Simulation summary

Task: estimate the LMBJ result for a beryllium atom occupying a boron lattice site in CdB2GeO6 (R-3, #148) (sublattice concentration 1/8).
Answer: net spin moment of the cell 1 μB and largest spin moment on one atom 0.297 μB